Formula, Symmetry, Theory, Remark, Energy of mixing from Ta and Fe in the Im-3m structure [meV/atom]
Fe3Ta, No. 225, r2SCAN+rVV10, doubtful: it includes the strain energy of another functional's geometry, -22.15
Ta3Fe, Fm-3m, r2SCAN+rVV10, doubtful: it includes the strain energy of another functional's geometry, 100.3